Simulation summary

Zr8C4N3 (C2/m) by r2SCAN => volumetric mass density 6.73 g/cc, ΔE vs. competing phases 21 meV atom⁻¹, energy of cohesion 7.41 eV per atom, D(E_F) 0.24 per eV per atom
Be2V(PO4)2 (P21/c) by r²SCAN+U => volumetric mass density 3.18 g/cc, ΔE vs. competing phases 30 meV atom⁻¹
Mg2Al2C2S (R-3m, no. 166) by r²SCAN+rVV10 => volumetric mass density 2.92 g/cc, ΔE vs. competing phases 39 meV atom⁻¹, energy of cohesion 4.82 eV per atom
dolomite (CaMg(CO3)2) by r2SCAN => volumetric mass density 2.88 g/cc, ΔE vs. competing phases -6 meV atom⁻¹, energy of cohesion 5.93 eV per atom; vs expt.: density 2.866 g/cm³ (trigonal, 298 K, X-ray density)
HfZr4C4 (P-1) by r2SCAN => volumetric mass density 7.55 g/cc, ΔE vs. competing phases -2 meV atom⁻¹, energy of cohesion 7.59 eV per atom, D(E_F) 0.25 per eV per atom
W3O5 (Pnma, no. 62) by r2SCAN => volumetric mass density 10.54 g/cc, ΔE vs. competing phases 79 meV atom⁻¹, energy of cohesion 6.66 eV per atom
BaIn2AlSn (I4mm, no. 107) by r2SCAN => volumetric mass density 5.86 g/cc, energy of cohesion 3.16 eV per atom, D(E_F) 0.256 per eV per atom
Mg5Mn3O8 (R-3m, no. 166) by r²SCAN+U => volumetric mass density 4.32 g/cc, ΔE vs. competing phases 23 meV atom⁻¹
Pb2Fe2O5 (Pbcn, no. 60) by r2SCAN => volumetric mass density 5.91 g/cc, ΔE vs. competing phases 90 meV atom⁻¹, energy of cohesion 4.64 eV per atom; vs expt.: Pb2Fe2O5 (tetragonal): density 8180 kg/m³
W2Au3P5 (P21/m) by r²SCAN+rVV10 => volumetric mass density 11.48 g/cc, ΔE vs. competing phases 205 meV atom⁻¹, energy of cohesion 4.67 eV per atom, D(E_F) 0.27 per eV per atom
Sc2V2SnGe (I4mm, no. 107) by PBEsol => volumetric mass density 5.93 g/cc, ΔE vs. competing phases 147 meV atom⁻¹, D(E_F) 1.21 per eV per atom
HfZnP (P4/nmm, no. 129) by r²SCAN+rVV10 => volumetric mass density 8.70 g/cc, ΔE vs. competing phases 219 meV atom⁻¹, energy of cohesion 4.72 eV per atom, D(E_F) 0.31 per eV per atom
Mg4VO5 (R-3m) by r²SCAN+U => volumetric mass density 4.01 g/cc, ΔE vs. competing phases 2 meV atom⁻¹
Cu4MgO3 (Pm) by r2SCAN => volumetric mass density 6.31 g/cc, ΔE vs. competing phases 95 meV atom⁻¹, energy of cohesion 4.26 eV per atom, D(E_F) 0.17 per eV per atom
Y2Co2Se5 (P-4m2, no. 115) by r²SCAN+rVV10 => volumetric mass density 5.49 g/cc, ΔE vs. competing phases 35 meV atom⁻¹, energy of cohesion 4.89 eV per atom, D(E_F) 0.01 per eV per atom
CsRb2TlAt4 (Pmm2, no. 25) by r²SCAN+rVV10 => volumetric mass density 5.89 g/cc, ΔE vs. competing phases 35 meV atom⁻¹
MgV4O5 (I4/m, no. 87) by r²SCAN+U => volumetric mass density 5.15 g/cc, ΔE vs. competing phases 10 meV atom⁻¹
La2Mg2Te5 (Pmc21, no. 26) by r²SCAN+rVV10 => volumetric mass density 5.26 g/cc, ΔE vs. competing phases 31 meV atom⁻¹, energy of cohesion 4.21 eV per atom
Ge2Se5 (C2/c, no. 15) by r²SCAN+rVV10 => volumetric mass density 4.76 g/cc, ΔE vs. competing phases 48 meV atom⁻¹, energy of cohesion 3.30 eV per atom
SrCdAlF7 (P21212, no. 18) by r2SCAN => volumetric mass density 4.78 g/cc, ΔE vs. competing phases 18 meV atom⁻¹, energy of cohesion 4.83 eV per atom
Ba2MoO4 (Pnma, no. 62) by r2SCAN => volumetric mass density 5.66 g/cc, energy of cohesion 5.55 eV per atom
Rb2ThIrO6 (R3, no. 146) by r2SCAN => volumetric mass density 6.29 g/cc, ΔE vs. competing phases 127 meV atom⁻¹, energy of cohesion 5.17 eV per atom
FeRu3 (Pm-3m, no. 221) by r2SCAN => volumetric mass density 11.28 g/cc, ΔE vs. competing phases 176 meV atom⁻¹, energy of cohesion 5.71 eV per atom, D(E_F) 0.82 per eV per atom
RaRhCuH6 (P212121, no. 19) by r2SCAN => volumetric mass density 6.58 g/cc, ΔE vs. competing phases -1 meV atom⁻¹, energy of cohesion 3.11 eV per atom
La3Rh2Ge4 (C2/m, no. 12) by r2SCAN => volumetric mass density 7.55 g/cc, ΔE vs. competing phases 31 meV atom⁻¹, energy of cohesion 5.19 eV per atom, D(E_F) 0.45 per eV per atom
GeSeS3 (Pbcm) by r²SCAN+rVV10 => volumetric mass density 3.12 g/cc, ΔE vs. competing phases 51 meV atom⁻¹, energy of cohesion 3.39 eV per atom
ordered K0.5Li0.5O (Cmc21, no. 36) by r2SCAN => volumetric mass density 2.52 g/cc, energy of cohesion 3.34 eV per atom
Ge2O (Immm, no. 71) by r²SCAN+U => volumetric mass density 4.32 g/cc, D(E_F) 0.044 per eV per atom
La2MoO6 (P21, no. 4), NSP calculation by r2SCAN => volumetric mass density 6.97 g/cc, energy of cohesion 6.44 eV per atom
Cu4SnO4 (P2/c) by r²SCAN+rVV10 => volumetric mass density 6.26 g/cc, ΔE vs. competing phases 125 meV atom⁻¹, energy of cohesion 4.37 eV per atom
NaReSiO6 (P2/c, no. 13) by r²SCAN+rVV10 => volumetric mass density 4.65 g/cc, ΔE vs. competing phases 45 meV atom⁻¹, energy of cohesion 5.75 eV per atom
CrGa4Ge (C2/m, no. 12) by r2SCAN => volumetric mass density 6.10 g/cc, ΔE vs. competing phases 51 meV atom⁻¹, energy of cohesion 3.16 eV per atom, D(E_F) 0.14 per eV per atom